Calculated properties

1. electron attachment to an isolated Ti(NCO)$_4$ molecule with dissociation into neutral Ti(NCO)$_3$ and the NCO⁻ anion: PBE0-D3(BJ)//ωB97X-D3(BJ) (remark: not checked against measurements) thermochemical threshold energy at 0 K 0.70 eV